Simulation summary

## hexagonal Ni2Au3Ba in P6/mmm
DFT (PBEsol) results
bulk modulus: 117 GPa

## orthorhombic Pt4ZrHfTi2La2 in C222
hybrid DFT (HSE06) results
bulk modulus: 125 GPa

## rhombohedral Al4CuPt2 in R-3m
SevenNet-0 (machine-learned potential) results
bulk modulus: 138 GPa

## cubic PuGe3 in Pm-3m
DFT-LDA results
remark: not the ground state
bulk modulus: 99 GPa

## orthorhombic InAg4La in Cmmm
PET-OMat-S (machine-learned potential) results
bulk modulus: 66 GPa

## trigonal CuCo7Ta3Ti in P3m1
EAM (force field) results
bulk modulus: 180 GPa

## rhombohedral NiCo4WSi9 in R3m
MACE-MPA-0 (machine-learned potential) results
bulk modulus: 183 GPa

## cubic Mg6W in Fm-3m
EAM (force field) results
bulk modulus: 56 GPa

## rhombohedral AlGa3AsSb3 in R3m
SevenNet-l3i5 (machine-learned potential) results
bulk modulus: 38 GPa

## tetragonal Ga2Ir3Ti in P4/mmm, P = 5 GPa
DFT (r2SCAN) results
bulk modulus: 272 GPa

## tetragonal NiAg8 in I4/mmm
DFT (r2SCAN) results
bulk modulus: 112 GPa

## tetragonal Zn3CdS4 in P-4m2
DFT (PBEsol) results
bulk modulus: 74 GPa

## cubic TaK2Br6 in Fm-3m
DFT (r2SCAN) results
bulk modulus: 15 GPa

## TlAgCdS2 in P2/c
DFT (r2SCAN) results
bulk modulus: 26 GPa

## YNiAl4Sn2 in R-3m
PET-OMat-S (machine-learned potential) results
bulk modulus: 72 GPa

## orthorhombic Zn2Au in Immm
PET-OMat-S (machine-learned potential) results
remark: doubtful
bulk modulus: 91 GPa

## tetragonal In8CoZr2 in P4/mmm
DFT (PBEsol) results
bulk modulus: 89 GPa

## monoclinic InYSr2Te4 in P2/m
PET-OMat-S (machine-learned potential) results
bulk modulus: 32 GPa

## rhombohedral InZn2AgSc4 in R-3m
PET-OMat-S (machine-learned potential) results
bulk modulus: 72 GPa

## trigonal Ni2RuW2Si4 in P3m1
DFT (PBEsol) results
bulk modulus: 197 GPa

## cubic PtFr2F6 in Fm-3m
PET-MAD-S 1.6 (machine-learned potential) results
bulk modulus: 28 GPa

## tetragonal Cu3Pt4 in I4/mmm
DFT (PBEsol) results
bulk modulus: 233 GPa

## hexagonal PdCo7 in P-6m2
MEAM (force field) results
bulk modulus: 242 GPa

## Eu2Zn2GeSn in P-6m2
PET-OMat-S (machine-learned potential) results
bulk modulus: 39 GPa

## RuAuP in F-43m
DFT (PBEsol) results
bulk modulus: 204 GPa

## ScInBr6 in Fm-3m
DFT (PBEsol) results
bulk modulus: 35 GPa

## tetragonal PtCoBa2N in P4/mmm
HSEsol results
remark: not the ground state; doubtful
bulk modulus: 79 GPa

## tetragonal InBa2O4 in I4/mmm
SevenNet-l3i5 (machine-learned potential) results
bulk modulus: 83 GPa

## tetragonal CuCoTi6 in I4/mmm
SevenNet-l3i5 (machine-learned potential) results
bulk modulus: 117 GPa

## monoclinic Ni2Pt2CoMn in P2/m
DFT (r2SCAN) results
bulk modulus: 193 GPa

## monoclinic In6BiNi2Pd in Pm
SevenNet-0 (machine-learned potential) results
bulk modulus: 52 GPa

## rhombohedral CuAgW2Nb4 in R-3m
DFT (PBEsol) results
bulk modulus: 207 GPa